First-principles data

tetragonal Pb2HfTiO6 (P4mm), under uniaxial strain of -0.5% in the [001] direction
functional: PBEsol
calculated minimum direct band gap: 2.763 eV

O3-NaCoO2 (R-3m), at 15 GPa
functional: PBE
hole eff. mass (directional harmonic avg.): 3.497 m0